Simulation summary

formula & symmetry & functional & result \\
\hline
YCo2Sb2 & P4/nmm & r²SCAN & interband contribution to ε2 at 3 eV 12; interband contribution to ε2 at 5 eV 10 \\
Pt9In2Ga & P4/mmm & r²SCAN & L* (CIELAB colour) 85; a* value -5; b* 3; chroma (C*ab) 6 \\
BaPO3F & P21/c & r²SCAN & mean Ba Bader volume 23.9 Å^3; mean P Bader volume 2.9 Å^3; mean O Bader volume 16.3 Å^3; mean F Bader volume 14.4 Å^3 \\
Y2ScZrN4 & P2/m & r²SCAN & Y 4d partial density of states at the Fermi level per eV per Y atom 0.21; Sc 3d partial density of states at the Fermi level per eV per Sc atom 0.19; Zr 4d partial density of states at the Fermi level per eV per Zr atom 0.32; N 2p partial density of states at the Fermi level per eV per N atom 0.053 \\
YPtGe & P-6m2 & r²SCAN & volume per atom 19.9 Å3/atom \\
IrPSe & Pbca & r²SCAN & bulk elastic modulus 172 GPa \\
AgPoBr4 & Cccm & r2SCAN+rVV10 & ε′(633 nm) -0.33; imaginary part of the relative permittivity at 633 nm 1.4 \\
Hg3(AsO4)Br & P213 & r2SCAN shifted to the HSE06 gap & n(0) 2.35; electronic dielectric constant 5.52; 589 nm refractive index 2.53; Abbe number Vd 8.1; lowest photon energy with direct absorption coefficient α_dir ≥ 1 μm⁻¹ 3.09 eV; calculated absorption threshold measured from the band-gap energy 0.08 eV \\
SrSF & C2/m & HSE & calculated minimum direct band gap 3.98 eV; calculated fundamental gap including spin–orbit effects 3.93 eV \\
Sc2NiPt3Si4 & P-4m2 & r²SCAN & DOS at EF 0.46 per eV per atom \\
Nb2Mn3Rh & P63/mmc & r²SCAN & net magnetization 0.00 μ_B/atom \\
SrPdIn & Pbcm & r²SCAN & closest Pd–In contact distance 2.79 angstrom; closest Sr–Pd contact distance 3.12 angstrom \\